Computed values

Formula & Space group & Method & Formation enthalpy [eV atom⁻¹] \\
\hline
SnCuAg2S4 & Fmm2 & PET-OMat-S (machine-learned potential) & -0.2 \\
NiMoTi2 & P4/mmm & MS1 & -0.3 \\
Bi3SbSSeTe4 & Cm & rVV10 & -0.2 \\
In2CdSrGe & I4mm & r²SCAN+SOC & -0.4 \\
Ga5N2PAs2 & R3m & hybrid DFT (HSE06) & -0.2 \\
Pb2Ag2ScCa & P-3m1 & DFT (PBEsol) & -0.3 \\
SbPO2F6 & P-1 & HSE06+D3(BJ) & -2.4 \\
GaSnNaF6 & P3 & rVV10 & -2.6 \\